MoFe31Pd32 in I4/mmm, no. 139 by r²SCAN -> bulk modulus B 179 GPa
SmCuCd in P-62m, no. 189 by r²SCAN -> bulk modulus B 74 GPa
Sm2W2C3 in C2/m, no. 12 by r²SCAN -> bulk modulus B 170 GPa
SrIn2 in P63/mmc by r2SCAN+rVV10 -> bulk modulus B 42 GPa
Zn3Ga2Se6 in R3, no. 146 by r²SCAN -> bulk modulus B 46 GPa
Sr8Cr7MoO32 in P1, no. 1 by r²SCAN -> bulk modulus B 61 GPa
Pb16RhTi15O48 in I4mm, no. 107 by r²SCAN -> bulk modulus B 77 GPa
TiPd5Si in P4/mmm, no. 123 by r2SCAN+rVV10 -> bulk modulus B 198 GPa
ZrVC2 in R-3m, no. 166 by r²SCAN -> bulk modulus B 265 GPa
Sc4TaN5 in C2/m, no. 12 by r²SCAN -> bulk modulus B 240 GPa
Li6TlSn in R-3m, no. 166 by r2SCAN+rVV10 -> bulk modulus B 28 GPa
AgCuZnSnTe4 in I-4, no. 82 by r²SCAN -> bulk modulus B 47 GPa
TlZnScS3 in Cmcm, no. 63 by r2SCAN+rVV10 -> bulk modulus B 42 GPa
NaAu4In2 in I4/mmm, no. 139 by r²SCAN -> bulk modulus B 83 GPa
Mg9V10O24 in P-1 by r2SCAN+U -> bulk modulus B 171 GPa
PdZrF6 in R-3 by r²SCAN -> bulk modulus B 12 GPa
BaHgGeTe4 in Ama2, no. 40 by r2SCAN+rVV10 -> bulk modulus B 27 GPa
huttonite (thorium silicate) by r2SCAN+rVV10 -> bulk modulus B 169 GPa
CdZn2S3 in Cc, no. 9 by r²SCAN -> bulk modulus B 72 GPa
Y3GaSi3 in Imm2, no. 44 by r²SCAN -> bulk modulus B 92 GPa
Sc2Rh6B in Fm-3m, no. 225 by r2SCAN+rVV10 -> bulk modulus B 221 GPa
Er5NiPb3 in P63/mcm, no. 193 by r²SCAN -> bulk modulus B 66 GPa
La3ScO in Pm-3m, no. 221 by r2SCAN+rVV10 -> bulk modulus B 60 GPa
VRhP in Pnma, no. 62 by r²SCAN -> bulk modulus B 202 GPa
V12CuGe3 in Pmmm, no. 47 by r²SCAN -> bulk modulus B 158 GPa
LaNiIn in P-62m, no. 189 by r²SCAN -> bulk modulus B 77 GPa
TbNb6Sn6 in P6/mmm, no. 191 by r²SCAN -> bulk modulus B 126 GPa
Ti5Sn3O in P63/mcm, no. 193 by r²SCAN -> bulk modulus B 129 GPa
BaCa2O3 in P-3m1 by r²SCAN -> bulk modulus B 98 GPa
Zr5Al3 in I4/mcm, no. 140 by r²SCAN -> bulk modulus B 107 GPa
Y4Pd12P in Im-3m, no. 229 by r²SCAN -> bulk modulus B 142 GPa
CuMgP2O7 in P-1, no. 2 by r2SCAN+U+rVV10 -> bulk modulus B 130 GPa